DFT results

* AlIn2Se3 (P1), +3.6% uniaxial strain along [010], other dimensions held: GW (G0W0@r2SCAN) theoretical min. direct gap 1.813 eV